First-principles data

Task: estimate the r2SCAN result for Nb12RhAu3 (space group Pmmm).
Answer: average Nb Bader charge 0.59 e, average Rh Bader charge -1.72 e and average Au Bader charge -1.80 e

Task: estimate the r2SCAN result for TaVMoFe (space group F-43m, No. 216).
Answer: lightness in the CIE L*a*b* color space 80, CIELAB a* 3, CIE b* 1 and C*$_{ab}$ 3

Q: What does r2SCAN+rVV10 shifted to the HSE06 gap give for GeClF3 (space group P21)?
A: The refractive index n (λ → ∞) is 1.51, the electronic contribution to the dielectric constant is 2.29, the refractive index at 589 nm is 1.53, the static electronic birefringence is 0.100, the optical birefringence at 589 nm is 0.107 and the Abbe coefficient is 60.

Task: estimate the r2SCAN result for Ba2La3Sn4 (space group P21/c) (remark: metallic, and in good metals electrons carry most of the heat).
Answer: Pugh's ratio B/G 1.64, longitudinal elastic wave velocity (v$_l$) 3.59 km/s, shear wave velocity 2.08 km/s, average acoustic velocity 2.31 km/s, characteristic Debye temperature Θ 207 K and theoretical minimum κ$_L$ 0.39 W/m-K

Q: What does r2SCAN+rVV10 give for claudetite (arsenic trioxide)?
A: The hole effective mass m$_h$* normal to the (001) plane is 2.2 m0, the hole eff. mass (b direction) is 2.3 m0 and the hole effective mass along the a axis is 3.1 m0.

Q: What does r2SCAN give for CaLaNi$_4$Sn$_2$ (space group P-6m2, No. 187)?
A: The Ca-site V$_{zz}$ is -2.92 ×10²¹ V/m², the (V$_{xx}$ − V$_{yy}$)/V$_{zz}$ at the Ca site is 0.00, the abs(C$_Q$) for Ca is 2.88 MHz, the highest NQR transition frequency for Ca is 0.618 MHz, the La-site V$_{zz}$ is -11.0 ×10²¹ V/m² and the (V$_{xx}$ − V$_{yy}$)/V$_{zz}$ at the La site is 0.00.

Q: What does HSE06 give for NiPtGeO$_6$ (space group P-31c, No. 163)?
A: The magnitude of the largest Ni magnetic moment within atomic spheres is 1.80 Bohr magnetons, the magnitude of the largest Pt magnetic moment within atomic spheres is 0.30 Bohr magnetons and the magnitude of the largest O magnetic moment within atomic spheres is 0.29 Bohr magnetons.

Q: What does r2SCAN give for La$_5$Mg$_2$Sn (space group I4/mmm, No. 139)?
A: The Fermi-level DOS projected onto La 5d orbitals (per eV per La atom) is 1.22, the Fermi-level DOS projected onto La 4f orbitals (per eV per La atom) is 0.12, the Fermi-level DOS projected onto Sn 5s orbitals (per eV per Sn atom) is 0.009 and the Fermi-level DOS projected onto Sn 5p orbitals (per eV per Sn atom) is 0.33.

Q: What does r2SCAN+rVV10 give for La$_9$Sb$_5$O$_5$ (space group P4/n, No. 85)?
A: The interband imaginary permittivity ε″ at 3 eV is 8.8 and the interband imaginary permittivity ε″ at 5 eV is 6.9.

Task: estimate the r2SCAN result for Zr$_6$RhPt (space group I4/mmm, No. 139).
Answer: Rh-site V$_{zz}$ -6.06 ×10²¹ V/m² and (V$_{xx}$ − V$_{yy}$)/V$_{zz}$ at the Rh site 0.00

Task: estimate the r2SCAN+rVV10 result for K$_3$UPu$_2$S$_6$ (space group C2/m, No. 12).
Answer: net magnetization 1.1 μ_B/atom

Task: estimate the r2SCAN+U shifted to the HSE06 gap result for NaCoRhF$_6$ (space group P312, No. 149).
Answer: optical absorption edge at 1 μm⁻¹ (direct transitions only) 4.36 eV, theoretical absorption threshold measured from the band-gap energy 0.18 eV, optical absorption edge at 10 μm⁻¹ (direct transitions only) 5.88 eV, direct absorption coefficient at 589 nm 0.00 per μm and ideal solar conversion efficiency of a 0.5 micron thick PV cell without phonon-assisted absorption 0.0 %

Task: estimate the r2SCAN result for Ti$_4$AlSnN$_2$ (space group P-6m2, No. 187).
Answer: Fermi-level DOS projected onto Ti 3d orbitals (per eV per Ti atom) 0.78, Fermi-level DOS projected onto Al 3p orbitals (per eV per Al atom) 0.13, Fermi-level DOS projected onto Sn 5s orbitals (per eV per Sn atom) 0.009, Fermi-level DOS projected onto Sn 5p orbitals (per eV per Sn atom) 0.14 and Fermi-level DOS projected onto N 2p orbitals (per eV per N atom) 0.047

Q: What does r2SCAN+rVV10 give for K3NpS4 (space group P2/c)?
A: The net magnetization is 0.0 μ_B/atom.

Q: What does r2SCAN+rVV10 give for Cs$_2$PaUSe$_6$ (space group Fm-3m, No. 225)?
A: The theoretical min. direct gap is 0.56 eV and the theoretical band gap with SOC is 0.39 eV.

Task: estimate the HSE06 result for CsK2InBr4 (space group P2/m).
Answer: theoretical E$_{gap}$ 3.9 eV

Q: What does r2SCAN+rVV10 give for Rb$_3$Y$_3$NbS$_8$ (space group R-3m, No. 166)?
A: The volume per atom is 28 Å^3/atom.

Q: What does r2SCAN give for copper tetraborate (space group Cmcm, No. 63)?
A: The mean Bader basin volume V$_{Bader}$ of Cu is 9.4 Å3, the mean Bader basin volume V$_{Bader}$ of B is 1.2 Å3 and the mean Bader basin volume V$_{Bader}$ of O is 10.7 Å3.

Q: What does r2SCAN+rVV10 give for Y5GeTe5 (space group C2/m)?
A: The E$_{form}$ is -1.6 eV atom⁻¹.

Task: estimate the r2SCAN+U result for Li4Mn3Fe(BO3)4 (space group P1).
Answer: energy above the ground-state hull 3 meV atom⁻¹ and theoretical density 3.36 g/cm³

Q: What does r2SCAN give for BaU$_2$N$_4$ (space group Fd-3m, No. 227)?
A: The N 2p electron count per atom (filled states) is 3.8 and the centroid of the occupied N 2p PDOS (E$_{VBM}$ = 0) is -2.83 eV.

Q: What does r2SCAN give for Cu$_3$GeSe$_2$S$_2$ (space group C2, No. 5)?
A: The Cu 3d electron count per atom (filled states) is 9.7, the centroid of the occupied Cu 3d PDOS (E$_F$ = 0) is -2.20 eV, the Ge 4s electron count per atom (filled states) is 1.3, the centroid of the occupied Ge 4s PDOS (E$_F$ = 0) is -10.08 eV, the Ge 4p electron count per atom (filled states) is 2.2 and the Se 4p electron count per atom (filled states) is 4.7.

Q: What does r2SCAN give for Y$_2$Pd$_5$Ag (space group Pbam, No. 55)?
A: The Fermi-level DOS projected onto Y 4d orbitals (per eV per Y atom) is 0.24, the Fermi-level DOS projected onto Pd 4d orbitals (per eV per Pd atom) is 0.036 and the Fermi-level DOS projected onto Ag 4d orbitals (per eV per Ag atom) is 0.010.

Q: What does r2SCAN give for Zr4IrCu (space group I422)?
A: The average Zr Bader charge is 0.85 e, the average Ir Bader charge is -2.26 e and the average Cu Bader charge is -1.15 e.